Calculations on a 6-layer stack of MoS2 in AbA BcB AbA BcB CaC BcB stacking (sites lettered from the bottom, anions in capitals) with HSE06-D3(BJ) on r2SCAN+rVV10 geometries (remark: not checked against measurements) yield a Δφ (electrostatic potential in vacuum, above minus below) of -51.8 mV and an out-of-plane polarization P_2D (positive upward) of -0.459 pC/m.
With HSE06-D3(BJ) on r2SCAN+rVV10 geometries, we obtain for AbC BaC-stacked SnSSe on PtSe2, with SnSSe ordered Se-Sn-S from the bottom (sites lettered from the bottom, anions in capitals, strained to a common lattice) (remark: not checked against measurements) a Δφ (electrostatic potential in vacuum, above minus below) of -291.1 mV.
With optB86b-vdW, we obtain for a bilayer of GaSe-type Ga2SeTe (Te-Ga-Ga-Se from the bottom) on SnSe2 midway between AbC AccA and AbC BaaB stacking (sites lettered from the bottom, anions in capitals, strained to a common lattice) (remark: not checked against measurements; rough, as the gap is nearly or fully closed) a Δφ (electrostatic potential in vacuum, above minus below) of 104.5 mV.
With optB86b-vdW, we obtain for a bilayer of GaSe-type GaInS2 (S-In-Ga-S from the bottom) on HfSe2 in AbC CaaC stacking (sites lettered from the bottom, anions in capitals, strained to a common lattice) (remark: not checked against measurements) a Δφ (electrostatic potential in vacuum, above minus below) of 383.8 mV.